First-principles data

HfZrTi2N4 in I-4m2, neutral N vacancy (next to 1 Hf, 3 Ti and 2 Zr), 32-atom cell, from the pure elements by PBE -> defect formation enthalpy ΔHf 2.78 eV
Ag3AsO4 in P-43n by r2SCAN -> mean density of states in a window of roughly ±0.4 eV centred on EF 0.252 states/eV per atom
Ag3AuS2 (0001) surface in R32, slab thickness = 5.5 Å by LDA -> ionization potential 5.49 eV
Ca2SbCl (11-20) surface in P3m1, slab thickness = 6.9 Å by PBEsol -> average nearest-neighbor distance 2.798 Å, separation of the film's two opposite outermost atomic planes 4.947 Å, shortest interatomic contact 2.669 Å